Q: What does MACE-MPA-0 (machine-learned potential) give for Au substituting for Mg in MgYCu (No. 57) (substitution level 1/8)?
A: The ΔE_sub is -1.24 eV.

Task: estimate the SevenNet-0+D3(BJ) (machine-learned potential) result for a neutral Ga-on-P antisite defect (site 4 of 7) in InGa4Al2P7 (No. 160) (42-atom supercell, referenced to the pure elements).
Answer: defect formation enthalpy ΔHf 1.67 eV

Task: estimate the MACE-MPA-0 (machine-learned potential) result for a neutral In vacancy (next to 2 As and 2 P) in In5N2PAs2 (Imm2) (30-atom cell, from the pure elements).
Answer: defect formation enthalpy ΔHf 2.46 eV

Measurements on ZnV2O4 (Fd-3m) find an ordered moment of 0.8 μB (for V).
Task: estimate the HSEsol result for ZnV2O4 (No. 227) (remark: not the ground state).
Answer: DOS within ~0.4 eV of EF 0.019 states/eV per atom and maximum local spin moment 1.643 μ_B

Task: estimate the DFT (PBEsol) result for SrPdTe (No. 43).
Answer: average volume per atom 26.3 Å³ per atom

Task: estimate the DFT (PBEsol) result for NaBeP (No. 129).
Answer: calculated lowest direct bandgap 1.516 eV

Task: estimate the r²SCAN+D3(BJ)-ATM result for Cl substituting for S (next to 4 Ba and 2 La) in Ba5La3S8 (No. 166) (substitution level 1/16).
Answer: DOS within ~0.4 eV of EF 0.388 states/eV per atom

Q: What does r²SCAN+SOC give for I substituting for Te in CdI2-type palladium ditelluride (16.7% I-doped)?
A: The DOS within ~0.4 eV of EF is 0.530 states/eV per atom.

Task: estimate the HSE06 hybrid DFT result for Ti2Nb3N5 (I4/mmm).
Answer: calculated band gap Eg 0.00 eV

Task: estimate the r2SCAN meta-GGA result for KSrNb2O6 (Cmmm).
Answer: DOS within ~0.4 eV of EF 0.184 states/eV per atom

Q: What does DFT (PBEsol) give for In2AuCoSb2 (No. 166)?
A: The formation energy from the elements is -0.07 eV atom⁻¹.

Task: estimate the PET-OMat-S (machine-learned potential) result for Y6AlTe2 (P-62m).
Answer: shear modulus (VRH average) 26.88 GPa, Hill-averaged Young's modulus 69.41 GPa, elastic stiffness coefficient c11 84.57 GPa, elastic stiffness coefficient c12 43.93 GPa, elastic stiffness coefficient c13 41.51 GPa and elastic stiffness coefficient c33 76.13 GPa

Q: What does TM give for AlInGe2O7 (No. 74)?
A: The formation energy from the elements is -1.95 eV atom⁻¹.

Q: What does r2SCAN meta-GGA give for CdAlAsSe (No. 160)?
A: The K0 is 63 GPa.

Q: What does r2SCAN meta-GGA give for Sr5N2S2 (C2/m)?
A: The Debye temperature from elastic constants is 295.2 K.

Q: What does r2SCAN meta-GGA give for Mn substituting for Ti in TiRh3 (No. 221) (substitution level 1/8)?
A: The ΔE_sub is 1.93 eV.

Q: What does r2SCAN meta-GGA give for a neutral Pd-site vacancy (next to 4 Nb and 8 Pd) in NbPd6Zn (No. 123) (32-site supercell)?
A: The mean radial displacement of the defect's first coordination shell (positive outward) is -0.057 angstrom and the maximum atomic displacement in the host lattice is 0.075 angstrom.

Q: What does WC give for Cs2IBr3 (Cm) (remark: doubtful: it includes the strain energy of another functional's geometry)?
A: The mixing enthalpy with respect to C2/m CsBr2 and C2/m CsI2 is -24.32 meV/atom.

Q: What does HSE06 hybrid DFT give for Cd substituting for In in a sheet of InSbGeTe4 (substitution level 1/4) (remark: doubtful)?
A: The work function is 5.16 eV.

Q: What does r²SCAN+rVV10 give for TiCo3 (10-10) (No. 194) (10.9 Å thick film) (remark: doubtful)?
A: The work function is 4.86 eV.

Task: estimate the EAM (force field) result for WCoPt2 (No. 139).
Answer: shear modulus (VRH average) 47.24 GPa, Hill-averaged Young's modulus 133.0 GPa, elastic stiffness coefficient c11 253.1 GPa, elastic stiffness coefficient c12 236.0 GPa, elastic stiffness coefficient c13 220.0 GPa and elastic stiffness coefficient c33 310.0 GPa

Q: What does DFT-LDA give for CaY2O2 (100) (No. 139) (5.8 Å thick film) (remark: doubtful)?
A: The DOS within ~0.2 eV of EF is 0.589 states/eV per atom.

Task: estimate the HSE06 hybrid DFT result for Ba5SrTa2N6 (No. 38) (remark: doubtful: the cell and its end members may not have kept one structure).
Answer: mixing enthalpy with respect to Cmcm Sr3TaN3 and Cmcm Ba3TaN3 13.17 meV/atom

Task: estimate the DFT (PBEsol) result for a slab model of the (11-20) surface of SrBiO3 (approximately 12 Å thick, indexed in the unit cell of the ordered structure).
Answer: a-axis lattice constant 5.996 angstrom, b lattice parameter 8.545 angstrom, average nearest-neighbor distance ⟨dNN⟩ 2.170 angstrom and thickness t measured between outermost atomic centres 10.89 angstrom